Computed values

RPBE//rev-vdW-DF2 predicts that the CH₃N(C)CH/Ru(0001) adsorption system (remark: the same calculation in rev-vdW-DF2 missed its lab check) has a formation energy w.r.t. CH₄(g) + NH₃(g) + H₂(g) of 4.61 eV.

HSE06 (relaxed in HSE06) predicts that O interstitial in amorphous In-Ga-Zn-O (In:Ga:Zn = 2:1:1) (at a site where it rests at charge 0 as a peroxide ion, with O bonded to In at 2.25 Å, In at 2.27 Å, In at 2.28 Å, and O bonded to In at 2.15 Å, In at 2.59 Å, Fermi level at the conduction band minimum, against ½O2) (remark: a learned potential made the glass; not checked against measurements, and a related check on crystals missed; one site in one model; a lower form of another sort isn't counted) has a defect formation energy, q = -1 of 0.09 eV.